the wurtzite silicon carbide (10-10) surface (8.0 Å layer with hydrogen surface passivation) was studied in PBE, where its electron affinity χ equals 2.0 eV.